{"compound": "HfZrO4", "space_group": "No. 59", "system": "3 GPa", "method": "DFT (PBEsol)", "longest Hf bond length in the first coordination shell [Å]": 2.062, "relative change in volume ΔV/V0 [%]": -1.477}
{"compound": "Hf3Ni2Si3", "space_group": "No. 63", "system": "(100) in-plane biaxial strain of +1.2%", "method": "DFT (PBEsol)", "longest Hf bond length in the first coordination shell [Å]": 3.425, "ε⊥ (normal to the (100) plane) [%]": -1.010}
{"compound": "HfWO5", "space_group": "Pmn21", "system": "at 10 GPa", "method": "DFT (PBE)", "longest Hf bond length in the first coordination shell [Å]": 2.078, "relative change in volume ΔV/V0 [%]": -5.368}
{"compound": "Zr4Hf3N7", "space_group": "No. 12", "system": "(001) in-plane biaxial strain of +1%", "method": "r2SCAN meta-GGA", "longest Hf bond length in the first coordination shell [Å]": 2.284, "ε⊥ (normal to the (001) plane) [%]": -0.720}
{"compound": "HfZr5N6", "space_group": "No. 12", "system": "(010) in-plane biaxial strain of +0.75%", "method": "r2SCAN meta-GGA", "longest Hf bond length in the first coordination shell [Å]": 2.261, "ε⊥ (normal to the (010) plane) [%]": -0.511}
{"compound": "Sr2HfSnO6", "space_group": "No. 12", "system": "(001) in-plane biaxial strain of +2%", "method": "DFT (PBE)", "longest Hf bond length in the first coordination shell [Å]": 2.104, "ε⊥ (normal to the (001) plane) [%]": -1.376}
{"compound": "Hf3ZrS8", "space_group": "No. 12", "system": "+3% uniaxial strain parallel to [001]", "method": "PBE+D3(BJ)", "longest Hf bond length in the first coordination shell [Å]": 2.565, "mean strain normal to the load axis [%]": -0.507}
{"compound": "HfMoCN", "space_group": "No. 6", "system": "(001) in-plane biaxial strain of +1%", "method": "DFT (PBEsol)", "longest Hf bond length in the first coordination shell [Å]": 2.289, "ε⊥ (normal to the (001) plane) [%]": -0.830}